Simulation summary

BaLaAgSeS₂ (Cmcm) by r2SCAN+rVV10 → electron mass (along a) 0.54 m_e, electron mass (along c) 1.2 m_e, electron mass (along b) 1.5 m_e
LiBeAsO₄ (I-4) by r²SCAN → electron mass (in the ab plane) 0.63 m_e, electron mass (along c) 0.54 m_e
Ag₂Cr₃TaS₈ (R-3m) by r²SCAN → electron mass (in the ab plane) 0.34 m_e, electron mass (along c) 0.91 m_e
FeTiF6 (Immm) by r2SCAN+U → electron mass (along b) 6.0 m_e, electron mass (along a) 35 m_e
ordered TlI₀.₈Cl₀.₂ (I4) by r2SCAN+rVV10 → electron mass (in the ab plane) 0.39 m_e, electron mass (along c) 0.40 m_e
beta-PbO by r2SCAN+rVV10 → electron mass (along c) 0.26 m_e, electron mass (along b) 0.40 m_e, electron mass (along a) 0.45 m_e
C₇H₄AgNO₅ (P2₁/c) by r2SCAN+rVV10 → electron mass (at 2° from the normal to the ab plane) 1.4 m_e, electron mass (along b) 2.3 m_e, electron mass (at 2° from a) 4.3 m_e
LaBiO₄ (P2₁/c) by r²SCAN → electron mass (along b) 0.58 m_e, electron mass (at 15° from [101]) 0.60 m_e, electron mass (at 15° from [10−1]) 0.78 m_e
Cs₄CdCl₆ (R-3c) by r2SCAN+rVV10 → electron mass (in the ab plane) 0.53 m_e, electron mass (along c) 0.52 m_e
RbNaAuAs (P2₁/m) by r2SCAN+rVV10 → electron mass (along b) 0.085 m_e, electron mass (at 17° from a) 0.61 m_e, electron mass (at 17° from the normal to the ab plane) 0.74 m_e
EuHgSnS4 (Ama2) by r2SCAN+rVV10 → electron mass (along c) 0.26 m_e, electron mass (along a) 0.74 m_e, electron mass (along b) 1.2 m_e
Pb₂O₃ (R-3) by r²SCAN → electron mass (in the ab plane) 2.2 m_e, electron mass (along c) 0.59 m_e
CaCd5O6 (C2/m) by r²SCAN → electron mass (along b) 0.22 m_e, electron mass (across that direction) 0.21 m_e
Rb₂MnBrCl₅ (I4mm) by r2SCAN+U+rVV10 → electron mass (in the ab plane) 1.1 m_e, electron mass (along c) 3.3 m_e
Sc₂Pd₂BiSb (Pm) by r²SCAN → electron mass (at 10° from [10−1]) 0.74 m_e, electron mass (across that direction) 0.70 m_e
RbHgIrF6 (P312) by r²SCAN → electron mass (in the ab plane) 1.1 m_e, electron mass (along c) 1.4 m_e